First-principles data

| Compound | Space group | System | Theory | Result |
|---|---|---|---|---|
| Mg₂AlGaAs₂O₂ | Pc, No. 7 | - | HSE06 hybrid DFT | conduction-band effective mass 0.22 m0 |
| Mg2Cd2Zn2Te5Se | C2 | - | HSE06 hybrid DFT | conduction-band effective mass 0.14 m0 |
| La₂AuAg₃ | Pmm2, No. 25 | - | DFT (PBEsol) | density of states N(E) averaged over approximately E_F ± 0.2 eV 0.840 states/eV per atom; Voigt–Reuss–Hill shear modulus 20.30 GPa; Young's modulus E in the Hill approximation 55.43 GPa; ν_VRH 0.365; polycrystalline P-wave velocity 3.179 km s⁻¹; transverse wave speed c_T in a polycrystalline solid 1.465 km s⁻¹ |
| KTlI₂ | R3m, No. 160 | [112̄0] axis strained uniaxially by +4.5% | DFT (PBEsol) | calculated E_gap 2.59 eV |